Simulation summary

compound	symmetry	system	method	result
alpha-AlF$_3$	-	$\mathrm{H_{i}}$	DD-RSH-CAM	shortest H–F bond length, q = +1 1.10 Å; shortest H–F bond length, q = 0 2.22 Å; shortest H–Al bond length, q = -1 1.73 Å
CaF2	Fm-3m	interstitial H	DD-RSH-CAM	shortest H–F bond length, q = +1 1.09 Å; shortest H–F bond length, q = -1 2.49 Å
sellaite (MgF$_2$)	-	$\mathrm{H_{i}}$	DD-RSH-CAM	shortest H–F bond length, q = +1 1.09 Å; shortest H–Mg bond length, q = -1 1.88 Å